formula, case, functional, remark, result
(101)-oriented alpha-cristobalite SiO2 with 4.9 Q3 Si-OH surface sites per nm², "band of the Hf-O stretch of OH bonded to Hf (mixed with the bend of OH bonded to Hf; the 3rd highest in wavenumber of 3 such; 2 modes per cell) at the reacting site before the step Hf-O-H* + ZnEt2 → Hf-O-ZnEt* + C2H6 (earlier: HfCl4 binds at O-H and loses Cl as HCl, then H2O replaces the grafted group's Cl with OH, releasing HCl (three times)), 1.6 nm² cell", r2SCAN+rVV10, not checked against measurements, "infrared intensity (per cell, field normal to the surface) 14 km/mol"
fully passivated Si(100)-2×1 with one OH on each dimer atom along one side of the row and one H on each along the other, "band of the antisymmetric Mo-O stretch of O bonded to Mo and Si (mixed with the Si-O stretch of O bonded to Mo and Si; one mode per cell) at the reacting site after the step O-H* + O-MoO2Cl* → (O)2MoO2* + HCl (earlier: MoO2Cl2 binds at O-H and loses Cl as HCl), 1.2 nm² cell", DFT (PBEsol), "not checked against measurements; the product may have lower forms; rough, from few k-points", "infrared intensity (per cell, summed over both in-plane directions) 170 km/mol"